Calculated properties

- 4H-SiC [P63mc], Se on C's site, 4H polytype, charge 0, on the C site with 4 Si at 1.88 to 1.90 Å, atom: Se with 4 Si at 2.24 to 2.47 Å, part of the defect: r2SCAN meta-GGA Bader charge of Se (ground state) -1.41 e